Calculated properties

Crystal  Symmetry  Functional  Compression modulus [GPa]
PtGa15Sn8O32  #1  r2SCAN  61